Rb2CaBr4 [I4/mmm] | DD-PBE0 | theoretical smallest direct gap: 7.000 eV
cubic Mn3Sn [Fm-3m], -4.5% strain along the [001] axis, no transverse cell relaxation | GGA-PBEsol (remark: not the ground state; doubtful) | net moment: 0.25 μB/atom